Crystal & Space group & Case & Functional & Minimum optical phonon frequency ω$_{min}$ at the Γ point (imaginary modes negative) [cm-1] & Relative permittivity ε$_r$ (electronic contribution, averaged over directions) & Mean long-wavelength refractive index & Linear birefringence (e-ray index minus o-ray index) & expt. \\
\hline
TiO2 & P42/nmc & on the lattice of HfO2 & DFT (PBE) & -135.5 & 8.741 & 2.957 & -0.613 & unstrained TiO2 (phase not stated): refractive index = 2.58; unstrained TiO2 (rutile, P42/mnm): electronic permittivity = 7, size of the birefringence = 0.287 (visible) \\
HfO2 & P42/nmc & at 4 GPa & r2SCAN meta-GGA & 88.32 & 4.749 & 2.179 & -0.100 & HfO2 (phase not stated) at ambient pressure: electronic permittivity = 4 (from refractive index squared), refractive index = 1.95 (infrared) \\